First-principles data

r²SCAN run on TiC (Fm-3m), bound F–vacancy pair, with the vacancy on the C site,, nearest neighbors of F: 6 Ti finished: d_min(F-Ti) = 2.30 Å, F–vacancy distance (vacancy on the nearest ideal C site) = 0.00 Å